First-principles data

| crystal | case | method | remark | result |
|---|---|---|---|---|
| the aqueous cleavage of the Sn-O bond of Sn(CH3)(OH)2-OSn(OH)2CH3 (a cluster model of a tin-oxo resist) by HF2⁻ with NH4⁺ | 3 further explicit waters, etchant at 1 mol/L, its parts already together, a path on which the metal first binds the new group | ωB97M-V/SMD//B3LYP-D4 | this method missed its lab check; the change with temperature is unreliable; the metal has fewer neighbors than in many solids, so may react far more easily than its film; the metal may hold too few waters; ωB97M-V's barriers on metals are below measured ones; forms with a further bridge, which can be much lower, were left out | Gibbs free energy barrier at 80 °C (largest rise from the reactants or any preceding minimum) 32.6 kJ mol⁻¹; base-10 logarithm of the per-bond Eyring rate in s⁻¹ at 80 °C and a pre-associated etchant concentration of 1 mol L⁻¹ 8.0 |
| reaction of H₃PO₄ with Si(OSiH₃)F₂–OSiH₃ (model compound for SiO₂) that cleaves the Si–O linkage in aqueous solution | microsolvated by 6 extra waters, 1 mol/L etchant, associative route | ωB97M-V/SMD//B3LYP-D4 | this method missed its lab check; the change with temperature is unreliable | Gibbs free energy barrier at 80 °C (largest rise from the reactants or any preceding minimum) 79.9 kJ mol⁻¹; log10 of the pseudo-first-order Eyring rate constant per bond in s⁻¹ at 80 °C and 1 mol/L etchant 1.1; Gibbs free energy barrier at 160 °C (largest rise from the reactants or any preceding minimum) 99.0 kJ mol⁻¹; log10 of the pseudo-first-order Eyring rate constant per bond in s⁻¹ at 160 °C and 1 mol/L etchant 1.0 |
| aqueous-phase Ge–O bond scission in the cluster model Ge(GeH₃)₃–OGeH₃ of native GeOx, etchant HF | microsolvated by 3 extra waters, 1 mol/L etchant, associative route | ωB97M-V/SMD//B3LYP-D4 | this method missed its lab check; the change with temperature is unreliable; rough, as its top isn't a saddle | Gibbs free energy barrier at 80 °C (largest rise from the reactants or any preceding minimum) 76.0 kJ mol⁻¹; log10 of the pseudo-first-order Eyring rate constant per bond in s⁻¹ at 80 °C and 1 mol/L etchant 1.6 |
| aqueous scission of the Si-Si bond in SiHF-Si by F⁻ together with NH₄⁺ on the edge of a 10-atom silicon cage terminated with H, a cluster model of Si (100) | associative mechanism, 3 additional explicit waters, preformed etchant complex at 1 mol/L | ωB97M-V/SMD//B3LYP-D4 | this method missed its lab check; the change with temperature is unreliable; B3LYP-D4 and ωB97M-V disagree, so the saddle may be misplaced | Gibbs free energy barrier at 80 °C (largest rise from the reactants or any preceding minimum) 64.5 kJ mol⁻¹; base-10 logarithm of the per-bond Eyring rate in s⁻¹ at 80 °C and a pre-associated etchant concentration of 1 mol L⁻¹ 3.3 |